Computed values

* Al2As2InSb in Cmc21, No. 36: the study of doping limits (r2SCAN+rVV10, against HSE06's band edges) p-type doping limit relative to the valence band maximum -0.66 eV, n-type Fermi-level limit below EC -0.19 eV